Simulation summary

A sheet of PbSn3O4 (+1.6% in-plane uniaxial strain perpendicular to the shortest lattice vector, other dimensions fixed) was studied in rSCAN (remark: doubtful), where its valence band maximum below the vacuum level equals 5.73 eV.